an extra Ir atom in amorphous GeSe (charge +2, Fermi level at mid-gap, mean over cells' lowest sites) was studied in DD-PBE0 on r2SCAN geometries (remark: not checked against measurements; a learned potential made the glass; charge or spin leaves the guest in some cells), where its solution energy relative to a free Ir atom equals -7.08 eV.